Calculated properties

[r2SCAN+SOC] BaAl2S4 (barium aluminum sulfide) (space group #97): valence-band spin-splitting energy = 13 meV, k-linear spin-splitting coefficient of the valence band = 0.18 eV Å, spin splitting of the conduction band = 0.00 meV
[r2SCAN+SOC] C6H18N4O4 (space group #14): valence-band spin-splitting energy = 0.00 meV, k-linear spin-splitting coefficient of the valence band = 0.00 eV Å, spin splitting of the conduction band = 0.00 meV, SOC-induced spin-splitting parameter α (conduction band) = 0.00 eV Å
[r2SCAN+SOC] K2Se5 (potassium selenide) (space group #19): valence-band spin-splitting energy = 29 meV, k-linear spin-splitting coefficient of the valence band = 0.19 eV Å, spin splitting of the conduction band = 21 meV
[r2SCAN+SOC] Rb2Cu2ThSe4 (rubidium copper thorium selenide) (space group #12): valence-band spin-splitting energy = 0.00 meV, k-linear spin-splitting coefficient of the valence band = 0.00 eV Å, spin splitting of the conduction band = 0.00 meV, SOC-induced spin-splitting parameter α (conduction band) = 0.00 eV Å
[r2SCAN+SOC] Ca3SiO4Br2 (space group #2): valence-band spin-splitting energy = 0.00 meV, k-linear spin-splitting coefficient of the valence band = 0.00 eV Å, spin splitting of the conduction band = 0.00 meV, SOC-induced spin-splitting parameter α (conduction band) = 0.00 eV Å
[r2SCAN+SOC] MgP2 (magnesium phosphide) (space group #14): valence-band spin-splitting energy = 0.00 meV, k-linear spin-splitting coefficient of the valence band = 0.00 eV Å, spin splitting of the conduction band = 0.00 meV, SOC-induced spin-splitting parameter α (conduction band) = 0.00 eV Å
[r2SCAN+SOC] Tl2SrTe2 (thallium strontium telluride) (space group #166): valence-band spin-splitting energy = 0.00 meV, k-linear spin-splitting coefficient of the valence band = 0.00 eV Å, spin splitting of the conduction band = 0.00 meV, SOC-induced spin-splitting parameter α (conduction band) = 0.00 eV Å
[r2SCAN+SOC] SrAgScTe3 (strontium silver scandium telluride) (space group #12): valence-band spin-splitting energy = 0.00 meV, k-linear spin-splitting coefficient of the valence band = 0.00 eV Å, spin splitting of the conduction band = 0.00 meV, SOC-induced spin-splitting parameter α (conduction band) = 0.00 eV Å